With WC, we obtain for a freestanding sheet of NiFeBr4 a density of states within about 0.2 eV of the Fermi level of 1.218 states/eV per atom, a spin polarisation near the Fermi level of -37.25 % and a largest spin moment on one atom of 3.503 μB.
Calculations on NbReTe4 (P3m1) (P = 3 GPa) with rev-vdW-DF2 yield a density of states within about 0.2 eV of the Fermi level of 0.697 states/eV per atom.
With r2SCAN, we obtain for carbon dioxide (Fm-3m) a density of states within about 0.2 eV of the Fermi level of 0.638 states/eV per atom, a mean Fermi velocity of 4.080 10⁵ m/s and an energy relative to the P41212 structure of 3408 meV/atom.
Calculations on VWAs2Cl2 (P-6m2) (P = 6 GPa) with LDA yield a density of states within about 0.2 eV of the Fermi level of 0.591 states/eV per atom.
Calculations on Al4TiLa (P6/mmm) (under uniaxial strain of +1.5% in the [11-20] direction) with PW91 yield a density of states within about 0.2 eV of the Fermi level of 0.626 states/eV per atom.
Calculations on BiSbTe4 (P-6m2) with rev-vdW-DF2 yield a density of states within about 0.2 eV of the Fermi level of 0.839 states/eV per atom.
Calculations on L12 trinickel silicide with PBEsol (remark: doubtful) yield a density of states within about 0.2 eV of the Fermi level of 0.449 states/eV per atom.
With rev-vdW-DF2, we obtain for YTaSe4 (P-6m2) a density of states within about 0.2 eV of the Fermi level of 1.074 states/eV per atom.